DFT results

When ScYN2 (P4/mmm) is calculated with GGA-PBEsol, the ΔE_f is -1.90 eV atom⁻¹.
When orthorhombic AlIn3P3As (Amm2) is calculated with MACE-MPA-0 (machine-learned potential), the ΔH_mix relative to In4P3As (Amm2) and Al4P3As (Amm2) is 22.17 meV/atom.
We ran GGA-PBE on the (0001) surface of ilmenite-type LiTaO3 (R-3) (4.8 Å film) and found that its valence band maximum below the vacuum level is 6.62 eV.
When the (100) surface plane of tetragonal SrAg2AlSb (I4mm) (4.4 Å thick film) is calculated with DFT-LDA, the average nearest-neighbor distance is 2.707 Å, the film thickness (nucleus to nucleus) is 3.301 Å and the shortest nearest-neighbor distance is 2.556 Å.
When the (001) surface plane of orthorhombic Mg2ZnO3 (Immm) (13.6 Å thick film) is calculated with r2SCAN meta-GGA, the conduction band minimum below the vacuum level is 2.59 eV.
We ran HSE06@PBE on a (010)-oriented film of K2Au2GeSe4 (ca. 10 Å thick, in the ordered crystal's own setting, outermost Se sites occupied by Te) and found that its conduction band minimum below the vacuum level is 3.56 eV.
When monoclinic BaCa5 (C2/m) is calculated with GGA-PBE, the electronic DOS in a window of about ±0.4 eV centered on the Fermi energy is 1.304 states/eV per atom.
We ran DFT-LDA on a neutral missing O atom (next to 1 Nb and 1 Ta) in orthorhombic TaNbO5 (Pmc2_1) (pure-element reservoirs, 28-atom supercell) and found that its formation enthalpy is 6.20 eV.
When L12 AgAu3 (Pm-3m) is calculated with GGA-PBEsol, the ΔE_f is -0.05 eV atom⁻¹.
We ran r2SCAN meta-GGA on neutral interstitial Sc in half-Heusler ScNiSb (24-atom supercell) and found that its largest displacement of a host atom is 0.184 Å.
When rhombohedral YGaO3 (R3c) is calculated with DFT-LDA, the m_h* (harmonic average over directions) is 2.370 mₑ, the G_VRH is 73.24 GPa, the polycrystalline Young's modulus (Hill) is 190.8 GPa, the highest Γ-point phonon frequency of the simulation cell is 691.3 cm⁻¹, the Voigt-Reuss-Hill Poisson ratio ν_VRH is 0.302 and the v_L (polycrystal) is 6.425 km/s.
When a (001) film of CrB (about 9 Å thick, with W for the outermost Cr) is calculated with optB86b-vdW, the work function φ is 4.63 eV.